r²SCAN on HSE06 geometries gives F on O's site next to a vacancy of Al in alpha-Al2O3 in R-3c (charge -1, spin 1/2, about C1 symmetry, nucleus: Al with 6 O at 1.85 to 1.97 Å, 4.01 Å from the atom with the most spin) a ²⁷Al CQ of 2.40 MHz and a net unpaired spin inside the atomic Voronoi polyhedron of 0.005 electrons.
DD-PBE0 on HSE06 geometries gives a N-on-Al antisite defect in w-aluminum nitride (charge +3, spin 1/2, about Cs symmetry, nucleus: Al with 4 N at 1.86 to 1.89 Å, 1.88 Å from the atom with the most spin, mean of 2 alike) a ²⁷Al CQ of -4.19 MHz and a net unpaired spin inside the atomic Voronoi polyhedron of 0.001 electrons.